First-principles data

Q: What does PET-OMat-S (machine-learned potential) give for Al₄Sb₃As in P-43m, No. 215?
A: The average volume per atom is 28.5 A^3/atom.

Q: What does PBE give for In₂Ga₃As₅ in Imm2, No. 44?
A: The average volume per atom is 26.1 A^3/atom.

Task: estimate the SevenNet-0 (machine-learned potential) result for Li₄Na₃AgS₄ in P-43m, No. 215.
Answer: average volume per atom 19.6 A^3/atom

Task: estimate the PBE result for In₄SbAs₃ in P-43m, No. 215.
Answer: average volume per atom 31.3 A^3/atom